[ωB97X-D3(BJ)] saddle point of the gas-phase IrF6 + CH3C(O)OH → Ir(CH3C(O)O)F5 + HF protolysis step, quartet pathway: Ir-F distance (breaking bond) = 2.57 Å, Ir-F Mayer bond order (breaking bond) = 0.18, H-O distance (breaking bond) = 1.70 Å, H-O Mayer bond order (breaking bond) = 0.06, Ir-O distance (forming bond) = 2.60 Å, Ir-O Mayer bond order (forming bond) = 0.11
[ωB97X-D3(BJ)] IrF6···(CH3)2NNH2 reactant complex on the gas-phase protonolysis pathway to Ir(CH3N(CH3)NH)F5 + HF, quartet state: Ir-F distance (bond that the reaction breaks) = 1.94 Å, Ir-F Mayer bond order (bond that the reaction breaks) = 0.64, H-N distance (bond that the reaction breaks) = 1.02 Å, H-N Mayer bond order (bond that the reaction breaks) = 0.92, Ir-N distance (bond that the reaction forms) = 3.53 Å, Ir-N Mayer bond order (bond that the reaction forms) = 0.00